Within LDA+SOC, HgMgTe2 [No. 156] is found to have an E_f of -0.5 eV per atom.

Within mTASK, In2ScYN4 [No. 8] is found to have a computed band gap E_g of 2.0 eV.

SnAgAuBaGe [No. 5] was studied in PBEsol, where its D(E) averaged from about 0.2 eV below to about 0.2 eV above E_F equals 0.356 states/eV per atom.

Within PBE0, MgRb2CsBr5 [No. 71] is found to have a computed band gap E_g of 5.7 eV.

Cr3VSe3S3 [No. 1] was studied in PBEsol (remark: not the ground state), where its E_f equals -0.7 eV per atom.

SbAsO4 [No. 88] was studied in PBEsol (remark: doubtful: the cell is unstable against strain in DFT), where its C11 equals 197.2 GPa, its C12 equals 167.2 GPa, its C13 equals 96.72 GPa and its C33 equals 181.3 GPa.

Within SG4, BiLiRb2 [No. 63] is found to have an E_f of -0.4 eV per atom.

FeMoHf2 [No. 225] was studied in PBEsol (remark: doubtful), where its mean Fermi speed equals 3.808 10⁵ m/s.